cubic cesium manganese fluoride | r²SCAN+U and HSE06 | vibrational frequency with the highest IR intensity 197 cm-1 | intensity of the strongest IR band 762 km/mol | total intensity of the IR-active modes 1155 km/mol | highest polar LO phonon frequency 402 cm-1
keithconnite (Pd20Te7) | PBEsol | Tc (μ* = 0.10) 1.1 K | Tc (μ* = 0.16) 0.34 K
BaLaAuSe2S in Cmcm, holes | r²SCAN + SOC | S (300 K, doping 1e+18 cm⁻³) 448 μV K⁻¹ | S (300 K, doping 1e+19 cm⁻³) 257 μV K⁻¹ | S (300 K, doping 1e+20 cm⁻³) 110 μV K⁻¹ | S (300 K, doping 1e+21 cm⁻³) 60 μV K⁻¹
Zr2Ni2InBi in I-42d, temperature: 300 K | r2SCAN | median mean free path of heat-carrying phonons 65 nm | median phonon group velocity (heat-carrying modes) 2.6 km s⁻¹ | median phonon lifetime (heat-carrying modes) 23 ps
Ba2TaO5 in Pnma | r²SCAN and HSE06 | vibrational frequency with the highest IR intensity 650 cm-1 | intensity of the strongest IR band 899 km/mol | total intensity of the IR-active modes 5475 km/mol | highest polar LO phonon frequency 807 cm-1
In3AsP2 in Cc | r²SCAN and r²SCAN+rVV10 | highest polar LO phonon frequency 340 cm-1
CuSbAs2 in I-42d, conduction electrons | r²SCAN + SOC (remark: The undoped crystal's own electrons and holes change the coefficient by 10 μV/K or more up to 10²⁰ per cm³ at 300 K, up to 10²⁰ at 600 K and up to 10²¹ at 900 K, and the second set's often at heavier doping and lower temperature too. Those values, of which some even have their sign reversed, hang on the overlap, and on giving electrons and holes the same relaxation time. r2SCAN can close a real gap. HSE06 gives these bands no gap) | S (600 K, doping 1e+18 cm⁻³) 0 μV K⁻¹ | S (600 K, doping 1e+19 cm⁻³) -1 μV K⁻¹ | S (600 K, doping 1e+20 cm⁻³) -18 μV K⁻¹ | S (600 K, doping 1e+21 cm⁻³) -64 μV K⁻¹
Ba3Dy2O5Cl2 in I4/mmm | r2SCAN (remark: has imaginary modes) | softest phonon mode frequency (negative if unstable) -93 cm-1 | max. phonon frequency 727 cm-1 | frequency of the highest longitudinal optical (LO) mode at the Γ point 727 cm-1